DFT results

[r2SCAN] AsGaTi4 [P4/mcc]: density of states at the Fermi level = 0.47 per eV per atom
[r2SCAN+rVV10] PbHgNpBr6 [P-31c]: lead 6s occupation number per atom = 2.0, DOS-weighted average of E − E_VBM over occupied Pb 6s states = -7.59 eV, lead 6p occupation number per atom = 1.3, mercury 5d occupation number per atom = 10, DOS-weighted average of E − E_VBM over occupied Hg 5d states = -4.53 eV, neptunium 6d occupation number per atom = 2.1
[r2SCAN+rVV10] K2LiPa3S8 [Cm]: saturation magnetization = 0.057 T, spin polarisation P(EF) = 100 %
[r2SCAN+rVV10] Ni2CoSe6 [C2/m] (remark: elastically unstable): stiffness coefficient c11 = 55.4 GPa, stiffness coefficient c12 = 39.2 GPa, stiffness coefficient c13 = 34.4 GPa, stiffness coefficient c22 = 145 GPa, stiffness coefficient c23 = 61.6 GPa, stiffness coefficient c33 = 126 GPa
[r2SCAN] Sm2SiO4Se [Pbcm]: average QTAIM charge of Sm = 2.17 e, average QTAIM charge of Si = 3.30 e, average QTAIM charge of O = -1.59 e, average QTAIM charge of Se = -1.27 e
[r2SCAN] Y3InN [P63/mmc]: EFG Vzz (Y) = -6.68 ×10²¹ V/m², asymmetry parameter of the electric field gradient at Y = 0.95, EFG Vzz (In) = 3.75 ×10²¹ V/m², asymmetry parameter of the electric field gradient at In = 0.00, absolute value of eQV_zz/h at the indium nucleus = 70.0 MHz, highest nuclear quadrupole resonance frequency of indium = 11.7 MHz
[r2SCAN] Ca3Ge2In3Rh [P-62m]: absolute value of eQV_zz/h at the germanium nucleus = 69.4 MHz, highest nuclear quadrupole resonance frequency of germanium = 11.6 MHz
[r2SCAN+rVV10] GeLa2Sb4 [P-4m2]: formation energy from the elements = -0.78 eV per atom
[r2SCAN+rVV10] Rb2LiTaSe4 [Fddd]: calculated smallest same-k valence-to-conduction gap with SOC = 2.45 eV
[r2SCAN] La8Rh5Ru [I-4]: (ρλ)_max (worst transport axis) = 42.3 ×10⁻¹⁶ Ω m²
[r2SCAN] cubic perovskite O3SnSr: band-gap shift per unit pressure = 82.1 meV/GPa, calculated dE_g/d ln V = -13.7 eV, calculated volume deformation potential of the minimum direct band gap = -14.3 eV, modulus of hydrostatic compression = 167 GPa
[r2SCAN] AgRuSbO6 [C2/c]: stiffness coefficient c44 = 27.0 GPa, stiffness coefficient c55 = 29.2 GPa, stiffness coefficient c66 = 55.1 GPa, stiffness coefficient c15 = 23.7 GPa, stiffness coefficient c25 = 5.8 GPa, stiffness coefficient c35 = 22.9 GPa
[GW (G0W0@r2SCAN)] Be2Te3Zn [Cc]: calculated band gap Eg = 3.21 eV
[r2SCAN] Cu4S16Ti7 [R3m]: copper 3d occupation number per atom = 9.6, Cu 3d-band center vs. EF (occupied states) = -2.30 eV, titanium 3d occupation number per atom = 2.6, Ti 3d-band center vs. EF (occupied states) = -3.37 eV, sulfur 3p occupation number per atom = 4.7, S 3p-band center vs. EF (occupied states) = -3.54 eV
[r2SCAN] NiPdSrZn [R3m]: EFG Vzz (Zn) = 7.95 ×10²¹ V/m², asymmetry parameter of the electric field gradient at Zn = 0.00, absolute value of eQV_zz/h at the zinc nucleus = 23.4 MHz, highest nuclear quadrupole resonance frequency of zinc = 7.03 MHz
[HSE06] F12NaRb4Zn3 [Im-3m]: calculated band gap Eg = 0.00 eV